Simulation summary

Q: What does HSE give for Sn3C3Si2 in P3m1?
A: The formation energy per atom is 0.81 eV atom⁻¹.

Task: estimate the r²SCAN result for Zn4SeTe3 in R3m, rhombohedral.
Answer: formation energy per atom -0.61 eV atom⁻¹

Task: estimate the GGA-PBEsol result for Zn3S2Te in I-4m2, tetragonal.
Answer: formation energy per atom -0.62 eV atom⁻¹

Task: estimate the PET-OMat-S (machine-learned potential) result for Ca4TiN4 in P-1, triclinic.
Answer: formation energy per atom -1.21 eV atom⁻¹

Q: What does GGA-PBEsol give for Al2AsSb in Pmn2_1, orthorhombic?
A: The formation energy per atom is -0.24 eV atom⁻¹.

Task: estimate the HSE result for CaAg2Sn in P4/mmm, tetragonal.
Answer: formation energy per atom -0.22 eV atom⁻¹

Task: estimate the PET-MAD-S 1.6+D3(BJ) (machine-learned potential) result for LiCu2PSe4 in I-42m, tetragonal.
Answer: formation energy per atom -0.45 eV atom⁻¹

In experiments on ScB2 (P6/mmm), the formation enthalpy is -63.3 kcal/mol, or -0.915 eV/atom (298 K).
Q: What does r²SCAN+rVV10 give for AlB2-type ScB2?
A: The formation energy per atom is -0.92 eV atom⁻¹.